r2SCAN+rVV10 gives TlPb2BrCl4 in C2/m a distance to the next valence band of 0.37 eV. r2SCAN+rVV10 gives CsMgCl3 in P63/mmc, #194 a distance to the next valence band of 0.10 eV. r2SCAN+rVV10 gives Ga2Te2Se in Cc a distance to the next valence band of 0.56 eV. r2SCAN+rVV10 gives IrTe6Cl3 in R-3c a distance to the next valence band of 0.00 eV. r2SCAN+rVV10 predicts that C8H7Br2NO in P21/c, #14 has a distance to the next valence band of 0.00 eV. r²SCAN gives TbHo2TmN4 in P2/m a distance to the next valence band of 0.00 eV. r²SCAN predicts that RbSn in I41/acd, #142 has a distance to the next valence band of 0.18 eV. r2SCAN+rVV10 gives C8H18Cu2I2N2 in P21/c a distance to the next valence band of 0.00 eV.